Calculated properties

According to PET-MAD, by heating in classical dynamics, Cu<sub>15</sub>Te<sub>8</sub> (#156) (temperature: 800) has a lowest temperature at which the thermally averaged structure changes symmetry on heating in MD with a foundation-model potential of 100 K.

At the r2SCAN level, the (100) surface of monoclinic BaIrO3 (C2/m) shows an energy of hydrogen adsorption with the regularized-restored SCAN (r²SCAN) functional of -0.92 eV, an adsorption energy of CH<sub>3</sub> calculated with the r²SCAN functional of -0.29 eV and a difference in adsorption energy (H minus CH<sub>3</sub>) at the r2SCAN level of -0.64 eV.